Computed values

transition-state theory on ωB97M-V//r²SCAN+rVV10 predicts that the etch step (*O)2Si(OH)2 + HF(g) → (*O)SiF(OH)2 + *OH (HF breaking the Si-O back bond) on hydroxylated α-quartz SiO2(0001) with 9.7 geminal silanols per nm² (surface area of 1.44 nm² per cell) (remark: r2SCAN+rVV10 missed its lab check on barriers) has a lg(r/s⁻¹) per free surface site at 25 °C, starting from the gas at a pressure of 1 Torr of -17.0, a lg(r/s⁻¹) per free surface site at 250 °C, starting from the gas at a pressure of 1 Torr of -8.7, a lg(r/s⁻¹) per free surface site at 600 °C, starting from the gas at a pressure of 1 Torr of -4.2, a log10(k/s⁻¹) from the adsorbed state at 25 °C of -13.7, a log10(k/s⁻¹) from the adsorbed state at 250 °C of -2.4 and a log10(k/s⁻¹) from the adsorbed state at 600 °C of 3.6. transition-state theory on HSE06-D3(BJ)//r²SCAN+rVV10 with a ωB97M-V cluster correction predicts that the etch step (*Si)GeHCl2 + H2O(g) → *SiH + GeHCl2(OH)(g) (H2O breaking the last Ge-Si back bond) on Si(111) surface with each topmost Si atom bonded to one H atom (simulation cell of 1.15 nm²) (remark: r2SCAN+rVV10 missed its lab check on barriers) has a log10 of the rate of passage through the TS in s⁻¹ per free site from the gas-phase reactant at 1 Torr and 25 °C of -30.7, a log10 of the rate of passage through the TS in s⁻¹ per free site from the gas-phase reactant at 1 Torr and 250 °C of -16.6, a log10 of the rate of passage through the TS in s⁻¹ per free site from the gas-phase reactant at 1 Torr and 600 °C of -9.0, a log10(k/s⁻¹) for barrier crossing from the adsorbed state at 25 °C of -25.1 and a log10(k/s⁻¹) for barrier crossing from the adsorbed state at 250 °C of -9.8.